First-principles data

Formula  Space group  Case  Theory  Result
Pb2Sn2S3Te  Pmmm  -  PET-OMat-S (machine-learned potential)  frequency of the lowest Γ-point optical mode (negative values denote imaginary frequencies) -111.4 cm^-1
ordered YSc0.5In0.5N2  R3m  -1.5% isotropic strain within the (0001) plane  DFT (PBEsol)  frequency of the lowest Γ-point optical mode (negative values denote imaginary frequencies) 94.16 cm^-1
ZnN2H4S  P21  -  DFT (PBEsol)  frequency of the lowest Γ-point optical mode (negative values denote imaginary frequencies) 72.92 cm^-1; orientationally averaged electronic relative permittivity ε_r,∞ 4.109; zero-frequency electronic refractive index (directional average) 2.027
NbP  I41md  -1% isotropic strain within the (110) plane  PET-OMat-S (machine-learned potential)  frequency of the lowest Γ-point optical mode (negative values denote imaginary frequencies) 179.8 cm^-1